Calculated properties

- amorphous InGaZnO4 (cooled at 3 K/ps), mean spectrum of 8 random O atoms, defect-free, quenched sample 1, 1 eV broadening, energy scale calibrated to ZnO's measured peak: r²SCAN with half a core hole (remark: not checked against measurements; a learned potential made the glass) peak cross-section of the O K-edge absorption (the only peak) 1.00 Mb